Calculated properties

LDA gives the (010) facet of UAs2 in No. 62 (slab thickness = 7.6 Å) an average DOS within approximately ±0.2 eV of the Fermi level of 2.370 states/eV per atom, a spin polarization near EF of 93.95 % and a largest on-site spin moment of 1.849 μB.
PBEsol+DMFT gives the (100) facet of ZnRh2Nb in No. 139 (slab thickness = 4.0 Å) a computed band gap Eg of 0.0 eV.